| Compound | Space group | System | Method | Remark | Result |
|---|---|---|---|---|---|
| Os₂Al₃ | I4/mmm | O at a vacancy of Os near Os on Al's site, replacing one 2a Al atom | PBEsol + defect scattering theory | not checked against measurements; spin-orbit coupling would change it; it's magnetic in only some functionals | Tr(Δρ_0)/(3c) (c → 0) 93.9 μΩ cm per at.% |
| W₅Si₃ | I4/mcm | one excess W atom, kick-out configuration on an Si site | LAK + defect scattering theory | not checked against measurements; less reliable, as a host atom has left its site; spin-orbit coupling would change it | Tr(Δρ_0)/(3c) (c → 0) 123 μΩ cm per at.% |
| HfAl | Cmcm | (V_Hf–Cᵢ) defect complex | LAK + defect scattering theory | not checked against measurements; only metastable, as the same atoms are lower as a pair | Tr(Δρ_0)/(3c) (c → 0) 46.1 μΩ cm per at.% |
| Al₈Mo₃ | C2/m | (V_Mo–Nᵢ) defect complex, Mo vacancy at the 4i site, β = 101° | LAK + defect scattering theory | not checked against measurements; only the initial slope, as a whole at.% may add far less; may not be converged with the cell's size | Tr(Δρ_0)/(3c) (c → 0) 4430 μΩ cm per at.% |
| Al3Ni | Pnma | interstitial N next to a vacancy of Al, vacancy on the 4c Al site | RPBE + defect scattering theory | not checked against measurements; a host atom left its site as it relaxed | Tr(Δρ_0)/(3c) (c → 0) 45.2 μΩ cm per at.% |
| Ni2Al3 | P-3m1 | N at a vacancy of Ni near Ni on Al's site, replacing one 2d Al atom | LAK + defect scattering theory | not checked against measurements; another form has nearly the same energy | Tr(Δρ_0)/(3c) (c → 0) 41.0 μΩ cm per at.% |
| Pd2Al3 | P-3m1 | rearranged defect that replaces one Al with C | PBEsol + defect scattering theory | not checked against measurements; less reliable, as a host atom has left its site | Tr(Δρ_0)/(3c) (c → 0) 38.8 μΩ cm per at.% |
| Al₃V | I4/mmm | (v_Al–Cᵢ) defect complex, D022-type structure, Al vacancy at 4d | r2SCAN + defect scattering theory | not checked against measurements; only the initial slope, as a whole at.% may add far less | Tr(Δρ_0)/(3c) (c → 0) 122 μΩ cm per at.%; dρ_0,a/dc (c → 0) 104 μΩ cm per at.%; c-axis residual resistivity per atomic percent in the dilute limit 158 μΩ cm per at.% |
| Al₅W | P6₃22 | (V_W–Oᵢ) defect complex | RPBE + defect scattering theory | not checked against measurements; only the initial slope, as a whole at.% may add far less | Tr(Δρ_0)/(3c) (c → 0) 122 μΩ cm per at.% |
| LuSi | Cmcm | (V_Lu–Oᵢ) defect complex | r2SCAN + defect scattering theory | not checked against measurements; probably only metastable against splitting into two defects | Tr(Δρ_0)/(3c) (c → 0) 68.3 μΩ cm per at.%; dρ_0,a/dc (c → 0) 104 μΩ cm per at.%; specific residual resistivity along the b axis (dilute limit) 84.9 μΩ cm per at.%; c-axis residual resistivity per atomic percent in the dilute limit 16.2 μΩ cm per at.% |
| CaSi | Cmcm | (V_Ca–Nᵢ) defect complex | RPBE + defect scattering theory | not checked against measurements | Tr(Δρ_0)/(3c) (c → 0) 65.3 μΩ cm per at.% |
| NiSi2 | Fm-3m | added Si atom, having taken the site of one Ni, which it pushed off | r2SCAN + defect scattering theory | not checked against measurements; the real crystal may never be dilute in its defects; less reliable, as a host atom has left its site; another form may be the real one | specific residual resistivity (dilute limit) 26.3 μΩ cm per at.% |
| Ru2Al3 | I4/mmm | F at a vacancy of Ru near Ru on Al's site, replacing one 2a Al atom | r2SCAN + defect scattering theory | not checked against measurements | Tr(Δρ_0)/(3c) (c → 0) 81.8 μΩ cm per at.%; dρ_0,a/dc (c → 0) 58.7 μΩ cm per at.%; c-axis residual resistivity per atomic percent in the dilute limit 128 μΩ cm per at.% |
| CoSi₂ | Fm3̄m | one excess Sb atom, kick-out configuration on an Si site | r2SCAN + defect scattering theory | not checked against measurements; less reliable, as a host atom has left its site; probably only metastable against splitting into two defects | specific residual resistivity (dilute limit) 15.9 μΩ cm per at.% |
| Ni5Al3 | Cmmm | rearranged defect that began as N on Al's site, begun on the 4j Al site, with the a axis shorter than b | PBEsol + defect scattering theory | not checked against measurements; a host atom left its site as it relaxed | Tr(Δρ_0)/(3c) (c → 0) 47.2 μΩ cm per at.% |
| Al3Hf | I4/mmm | added Hf atom, having taken the site of one Al, which it pushed off, D022 structure | LAK + defect scattering theory | not checked against measurements; less reliable, as a host atom has left its site | Tr(Δρ_0)/(3c) (c → 0) 18.1 μΩ cm per at.% |
| Al4Ca | I4/mmm | interstitial N next to a vacancy of Al, vacancy on the 4e Al site, in a hole beside the vacant site | PBEsol + defect scattering theory | not checked against measurements; less reliable, as a host atom has left its site | Tr(Δρ_0)/(3c) (c → 0) 37.9 μΩ cm per at.% |
| PdSi | Pnma | one excess Si atom, kick-out configuration on an Pd site | LAK + defect scattering theory | not checked against measurements; less reliable, as a host atom has left its site | Tr(Δρ_0)/(3c) (c → 0) 38.9 μΩ cm per at.% |
| Al | Fm3̄m | (V_Al–Bᵢ) defect complex | PBEsol + defect scattering theory | - | specific residual resistivity (dilute limit) 3.43 μΩ cm per at.% |
| Al₃Zr | Pm3̄m | (V_Al–Cᵢ) defect complex | PBEsol + defect scattering theory | not checked against measurements | specific residual resistivity (dilute limit) 12.5 μΩ cm per at.% |
| Ru₂Si | Pnma | oxygen displaced off-center from the ruthenium lattice site, Wyckoff 4c site of Ru, shortest interatomic distance 2.44 Å (to Si) | r2SCAN + defect scattering theory | not checked against measurements | Tr(Δρ_0)/(3c) (c → 0) 56.7 μΩ cm per at.%; dρ_0,a/dc (c → 0) 75.5 μΩ cm per at.%; specific residual resistivity along the b axis (dilute limit) 34.3 μΩ cm per at.%; c-axis residual resistivity per atomic percent in the dilute limit 60.4 μΩ cm per at.% |
| ScAl | Pm3̄m | Cl at a vacancy of Al near Al on Sc's site | PBEsol + defect scattering theory | not checked against measurements; may not be converged with the cell's size; may depend on the cell's size | specific residual resistivity (dilute limit) 53.7 μΩ cm per at.% |